crystal; symmetry; method; remark; result
Hf3NbZn2; P4/mmm, No. 123; r2SCAN; elastically unstable; "elastic constant C11 120 GPa; elastic constant C12 156 GPa; elastic constant C13 104 GPa; elastic constant C33 135 GPa; elastic constant C44 76.2 GPa; elastic constant C66 68.5 GPa"
Zr6Ti4Al3Sb3; P-62m, No. 189; r2SCAN; -; "elastic constant C11 221 GPa; elastic constant C12 112 GPa; elastic constant C13 39.9 GPa; elastic constant C33 235 GPa; elastic constant C44 64.7 GPa"
Ru2P; Pnma; r2SCAN; -; "elastic constant C11 412 GPa; elastic constant C12 179 GPa; elastic constant C13 246 GPa; elastic constant C22 386 GPa; elastic constant C23 163 GPa; elastic constant C33 339 GPa"
Rb2NiAs2; Cmcm; r2SCAN+rVV10; -; "elastic constant C11 41.6 GPa; elastic constant C12 15.4 GPa; elastic constant C13 9.7 GPa; elastic constant C22 31.8 GPa; elastic constant C23 25.2 GPa; elastic constant C33 52.7 GPa"
Ti6Sn2N; Fm-3m, No. 225; r2SCAN; -; "elastic constant C11 149 GPa; elastic constant C12 132 GPa; elastic constant C44 91.9 GPa"
La2Ru5Si4; Fmmm; r2SCAN; -; "elastic constant C11 309 GPa; elastic constant C12 73.6 GPa; elastic constant C13 108 GPa; elastic constant C22 223 GPa; elastic constant C23 122 GPa; elastic constant C33 299 GPa"
HfPd3Zn2; P-3m1, No. 164; r2SCAN; -; "elastic constant C11 224 GPa; elastic constant C12 137 GPa; elastic constant C13 119 GPa; elastic constant C33 241 GPa; elastic constant C44 19.1 GPa; elastic constant C14 28.0 GPa"
Zr3N2; Immm, No. 71; r2SCAN; -; "elastic constant C11 364 GPa; elastic constant C12 101 GPa; elastic constant C13 102 GPa; elastic constant C22 404 GPa; elastic constant C23 125 GPa; elastic constant C33 319 GPa"